{"compound": "CGa2V6", "space_group": "Immm, orthorhombic", "method": "HSE06", "formation energy [eV/atom]": -0.40}
{"compound": "Ba2LiOSb", "space_group": "P4/mmm, tetragonal", "method": "r²SCAN", "density [g/cm³]": 5.082, "mean distance to the nearest neighbour [Å]": 2.727, "lattice constant a [Å]": 5.448, "lattice constant c [Å]": 4.617, "mean distance from the Li site to its 2 nearest neighbours [Å]": 2.308}
{"compound": "Cs2GeH6Si", "space_group": "Pm, monoclinic", "method": "r²SCANh+SOC", "calculated band gap [eV]": 2.93}
{"compound": "NaGaTe2", "space_group": "P-4m2", "method": "PBEsol", "volume [Å³/atom]": 33.7}